Compound & Symmetry & Case & Method & Remark & Result \\
\hline
N-adsorbed Cu(100) (θ = 11.8 N/nm², initially adsorbate-free surface) & - & reaction 1/2 N2(g) → N(surface), surface unit cell of 1.01 nm² & r2SCAN+rVV10 & this method missed its lab check; the slab may be too thin & mean reaction energy (from zero up to this coverage) 0.57 eV; mean reaction energy (from 7.9 per nm² up to this coverage) 1.60 eV \\
the reaction acac* + N2H4* → Hacac* + NH2NH* on Ru(10-11) & - & Hacac: acetylacetone (enol), acac: acetylacetonate & harmonic transition-state theory on rev-vdW-DF2 & this method missed its lab check on barriers; the barrier may be too low, as DFT didn't follow the whole path & log10 of the forward rate constant in s⁻¹ (200 °C, per site at unit coverages) 4.2; log10 of the forward rate constant in s⁻¹ (300 °C, per site at unit coverages) 5.7; log10 of the forward rate constant in s⁻¹ (400 °C, per site at unit coverages) 6.8; log10 of the backward rate constant in s⁻¹ (300 °C, per site at unit coverages) 5.7 \\
2H-MoTe$_{2}$ & P6$_{3}$/mmc, no. 194 & substitutional Sn on the Te site, dopant-favourable growth limit, (Δμ_Sn, Δμ_Te) = (-0.21, -0.35) eV with respect to the elements & r2SCAN+rVV10 with HSE06 band edges & not checked against measurements & formation energy with Fermi level at valence band top (charge 0) 1.90 eV; formation energy with Fermi level at valence band top (charge -1) 2.54 eV; formation energy with Fermi level at valence band top (charge -2) 3.51 eV; formation energy with Fermi level in mid gap 1.90 eV \\
zinc-blende InP & - & substitutional Si on the In site, minimum-energy configuration at every charge state & HSE06 & - & relaxation volume (charge +1, Fermi level at the valence band top) -15.8 Å³; relaxation volume (charge +1, Fermi level at the conduction band bottom) -1.6 Å³; slope of the formation energy with tensile biaxial strain in the (001) plane (charge +1, Fermi level at the valence band top) 63 meV/%; slope of the formation energy with tensile strain under uniaxial stress along [110] (charge +1, Fermi level at the valence band top) 31 meV/% \\
supported Ni_6 cluster on a graphene sheet & - & most stable cluster geometry obtained, surface reaction not included & r2SCAN+rVV10 & this method missed its lab check & binding energy per atom against isolated adatoms (positive if bound) 1.52 eV; energy to detach one atom as an isolated adatom 2.51 eV; energy per atom relative to the bulk metal 2.14 eV; binding energy per atom against free atoms (positive if bound) 2.71 eV; energy to split into adsorbed clusters of 4 and 2 atoms 2.63 eV; energy to split into adsorbed clusters of 3 and 3 atoms 2.74 eV \\
hydroxylated β-Ga$_{2}$O$_{3}$(010) (initially 5.8 terminal and 5.8 bridging OH/nm²) with 2.9 OH/nm² replaced by Br & - & surface unit cell of 1.37 nm² & RPBE//r2SCAN+rVV10 & - & shift of the vacuum level from the unmodified surface (against the potential deep in the slab) 0.89 eV \\
Si$_{2}$N$_{2}$O & Cmc2$_{1}$, no. 36 & defect pair of substitutional Al on the Si site and a N vacancy, charge +1, spin 1/2, about C1 symmetry, nucleus: Si with 1 O at 1.59 Å and 2 N at 1.69 Å, 3.12 Å from the atom with the most spin & DD-PBE0 on HSE06 geometries & this charge is never the stable one; not fully relaxed; the isotropic part lacks core polarization & isotropic ²⁹Si hyperfine coupling a -138 MHz; axial ²⁹Si hyperfine coupling b (A∥ = a + 2b) -19.7 MHz \\
amorphous 2:2:1 indium-gallium-zinc oxide & - & O atom (bonded to 2 In, 1 Ga and 1 Zn; to 1 In, 1 Ga and 1 Zn without the defect; 3.71 Å from the defect) at interstitial H (charge +1; as a hydroxyl; nearest metals Ga at 2.2 Å, Ga at 2.5 Å, Ga at 2.7 Å, In at 2.8 Å and Ga at 3.3 Å) & r2SCAN & such values missed their lab check; a learned potential made the glass & quadrupole coupling C_Q of ¹⁷O -2.84 MHz; field-gradient asymmetry η 0.55 \\
bare Mo(110) & - & reaction Mo(CO)6 → Mo(CO)5* + CO* at a full inhibitor layer of methanethiol (bound by MeSH → CH3S* + ½ H2; 7.8 per nm²), less one molecule per cell,, 1.54 nm² cell, gas at 10 Pa & transition-state theory on rev-vdW-DF2//r2SCAN+rVV10 & not checked against measurements; from a constrained structure, not a true saddle; other bonds change too; the inhibitors move aside, over an unknown barrier; with estimated vibrations & log10 of the net rate per site in s⁻¹, ignoring competing reactions (150 °C) -20.3; log10 of the net rate per site in s⁻¹, ignoring competing reactions (250 °C) -17.1; log10 of the net rate per site in s⁻¹, ignoring competing reactions (350 °C) -14.9 \\
CH$_{3}$CH(CH$_{3}$)NC(CH$_{3}$)NC(CH$_{2}$)CH$_{3}$/θ-CuAl$_{2}$(001) (Al-terminated) & - & - & rev-vdW-DF2 & - & shortest bond from adsorbate C to surface Al 2.10 Å; shortest bond from adsorbate N to surface Al 1.93 Å; longest C-C bond length within the adsorbate 1.53 Å; longest C-N bond length within the adsorbate 1.51 Å \\
one Ca atom on a free-standing 1H-TaS$_{2}$ sheet with an isolated Ta vacancy & - & adsorption site, 47-atom periodic sheet & rev-vdW-DF2 & - & work function (on the atom's side) 4.58 eV \\
amorphous phase of InGaZnO$_{4}$ (270 K/ps quench) & - & Ga atom (bonded to 4 O at 1.82 to 1.94 Å), defect-free, melt-quenched sample 2 & LAK on r2SCAN geometries & such values missed their lab check; a learned potential made the glass & quadrupole coupling C_Q of ⁷¹Ga 20.4 MHz \\
fluorine-functionalized amorphous HfO$_{2}$ at a coverage of 6.7 F/nm² & - & reaction aniline → NHPh* + H* (by N-H scission), 1.19 nm² surface unit cell & r2SCAN+rVV10 & one patch of a glass that a learned potential made; the slab has a lower form & length of the new H-O bond in the product 0.97 Å; length of the new N-Hf bond in the product 2.18 Å \\
reaction Rh(cod)* + O* → Rh* + cyclo[CH(O)CH2CH2CHCHCH2CH2CH]* on Rh(211) & - & cod: 1,5-cyclooctadiene & rev-vdW-DF2 & the saddle has no imaginary mode on a rigid slab; the saddle is only one stage's, and another may be higher; DFT didn't follow the whole path & Rh-C distance in the transition state (breaking bond) 3.24 Å; C-O distance in the transition state (forming bond) 1.46 Å; net Bader charge on the adsorbate in the transition state -0.46 e; zero-point correction to the forward barrier 0.00 eV \\
reaction RuCl* → Ru* + Cl* on Al-terminated RuAl(100) precovered with 5.6 CH3 per nm² & - & 1.07 nm² surface supercell & RPBE//rev-vdW-DF2 & - & activation barrier from the adsorbed reactant 0.05 eV; reverse activation barrier from the separately adsorbed products 0.31 eV; energy of the transition state less that on the clean surface, both relative to the gas 0.47 eV \\
Sr$_{3}$In$_{11}$ & Immm, no. 71 & r2SCAN-optimized geometry with lattice parameters a < b < c & LAK & - & ballistic conductance per area (across the (001) plane) 0.370 ×10¹⁵ S/m²; ballistic conductance per area (across the (100) plane) 0.395 ×10¹⁵ S/m²; ballistic conductance per area (across the (010) plane) 0.309 ×10¹⁵ S/m²; ballistic conductance per area (across the (110) plane) 0.387 ×10¹⁵ S/m²; ballistic conductance per area (across the (101) plane) 0.391 ×10¹⁵ S/m²; ballistic conductance per area (across the (011) plane) 0.349 ×10¹⁵ S/m² \\